Computed values

formula  space group  system  functional  remark  result
B3 aluminum arsenide  -  complex formed by a Si dopant on an Al site and a Si dopant on an Al site, charge 0, atom: As with 1 Si at 2.34 Å and 2 Al at 2.46 Å, 2.3 Å from the defect  HSE06 ΔSCF on r²SCAN geometries  such values missed their lab check; one k-point can split like atoms by about 0.3 eV  binding-energy shift of the As 3d photoemission peak from its position in the defect-free material -0.27 eV
CuAu-I ordered InGaAs2  P-4m2  Os on Ga's site, In and Ga in alternate (001) planes (the real alloy is mostly random), charge +1, atom: As with 1 Os at 2.37 Å, 1 Ga at 2.54 Å and 2 In at 2.67 Å, 2.4 Å from the defect  PBEsol ΔSCF on r²SCAN geometries  such values missed their lab check; one k-point can split like atoms by about 0.3 eV  binding-energy shift of the As 3d photoemission peak from its position in the defect-free material 0.28 eV
Al2O3 on GaAs(001) (As-term.)  -  As atom (bonded to 1 Al at 2.38 Å, 1 As at 2.48 Å and 2 Ga at 2.48 to 2.53 Å; 2.5 Å from the defect's centre; 1.4 Å into the GaAs from the interface) at an As dangling bond (backed by two Ga and one As) (charge -1; 1.2 Å into the GaAs from the interface) in a stack  PBEsol ΔSCF on HSE06 geometries  atoms' shifts narrowly missed their lab check; one small model of the interface  ΔE_B(As 3d) with respect to the mean E_B inside the GaAs without the defect -0.09 eV; initial-state contribution to the As 3d core-level shift relative to the mean line position inside defect-free GaAs -0.19 eV; ΔE_B(As 3d), final-state component, referred to the average line inside the GaAs in the defect-free structure 0.10 eV